Computed values

r2SCAN predicts that Mn solute at the Σ3 (112)[1-10] STGB in fcc Cu (one solute atom per 0.63 nm²) (remark: this method missed its lab check) has a segregation energy from a substitutional site in bulk Cu (negative if bound) (most stable site) of -0.15 eV.